Computed values

According to r2SCAN, the Ca$_{2}$Si$_{2}$SrZn$_{2}$ (11-20) surface (space group R-3m) (6.3 Å thick film) has a mean distance to the closest neighbouring atom of 2.671 Å, a slab thickness d between the centres of the outermost atoms of 4.694 Å and a smallest interatomic separation of 2.364 Å.

According to r2SCAN, Ge substituting for P (next to 4 Al) in In3Al3N4P2 (space group P1) (1 in 4) (remark: doubtful: the moment doesn't fit the electron count, so bands are partly filled on this k-mesh) has a M$_{tot}$ per cell of 0.562 μ_B and a largest atomic spin magnetic moment of 0.093 μ_B.

At the r²SCAN+SOC level, the Se$_{\mathrm{Te}}$ defect in a sheet of TeZr (1 out of 18) (remark: doubtful: it includes the strain energy of another functional's geometry) shows a substitution energy E$_{sub}$ of -0.78 eV.

At the HSE06 level, AgCoTe$_{2}$ (space group R-3m) shows a calculated band gap of 0.00 eV.

According to MACE-MPA-0 (machine-learned potential), the neutral Xe$_{\mathrm{i}}$ defect in LaRu (space group P6$_{3}$/mmc) (pure-element reservoirs, 32-atom supercell) has a defect formation enthalpy ΔH$_{f}$ of 0.47 eV.

According to PBEsol, the Br$_{\mathrm{Te}}$ defect in PtSeTe (space group C2/m) (1 out of 12) has a length of lattice vector a of 12.23 Å, a b lattice parameter of 3.883 Å, a lattice parameter c of 6.729 Å, a mean dopant-site bond length (CN = 3) of 2.735 Å and a change in average atomic volume of 0.072 %.

At the PET-OMAD-S (machine-learned potential) level, Ru4SbAs3S4 (space group P1) shows a polycrystalline shear modulus in the Voigt-Reuss-Hill approximation of 94.36 GPa, an E$_{VRH}$ of 234.0 GPa, a max. Γ phonon freq. (computed cell) of 420.8 cm^-1, a ΔE$_{mix}$ vs. P21 RuAsS and P21 RuSbS of 28.00 meV per atom, a ν (Hill average) of 0.240 and a v$_{L}$ (polycrystal) of 6.118 km s⁻¹.

At the HSE06 level, the neutral Vac$_{\mathrm{Al}}$ defect in AlFe$_{2}$Mn (space group F-43m) (pure-element reservoirs, 32-atom supercell) (remark: doubtful: it includes the strain energy of another functional's geometry) shows a defect formation enthalpy ΔH$_{f}$ of 0.72 eV.